Compound; System; Functional; Remark; Workfunction [eV]
Pt4NiCu5; (100) film, about 13 Å thick (on the ordered crystal's own axes); MS-B86bl; doubtful; 4.84